We ran DFT-r2SCAN on a (100) slab of gallium aluminum oxide Ga4Al2O9 [No. 12] and found that its E_surf is 0.74 J/m2.